{"compound": "CaTiO3 in the perovskite structure with 2 Na and 2 Nb substituting for Ca and Ti, respectively, per 8 f.u.", "system": "single quasi-random supercell, zero stress", "method": "HSE06 on r2SCAN+rVV10 geometries", "remark": "not checked against measurements; the perovskite cell's tilts and polarity may come from its cation order", "energy relative to 0.75 perovskite CaTiO3 + 0.25 perovskite NaNbO3 [meV per formula unit]": 30.0}